First-principles data

formula & symmetry & system & method & remark & result \\
\hline
FeMn & P4/nmm, #129 & (001) plane strained biaxially by +1.5% & PBEsol & - & N(E) within ~0.2 eV of E$_F$ 1.379 states/eV per atom; mean Fermi speed 1.827 10⁵ m/s; degree of spin polarisation around E$_F$ 51.06 %; maximum site-projected spin moment 2.199 μB; energy difference ΔE with respect to the unstrained lattice 3.917 meV/atom; avg. in-plane stress (+ = tension) 3.883 GPa \\
ordered InTe$_{0.5}$S$_{0.5}$ & Fmmm, #69 & - & PET-MAD-S 1.6 (machine-learned potential) & without LO-TO splitting & highest Γ-point phonon frequency 309 1/cm \\